perovskite KNbO3, (001) film at +3% biaxial strain, space group Amm2, pseudocubic axes a ≤ b
functional: r2SCAN+rVV10
remark: not checked against measurements
mean polar displacement of Nb along a: 0.186 Å
mean polar displacement of Nb along b: 0.186 Å
mean polar displacement of Nb along c: 0.000 Å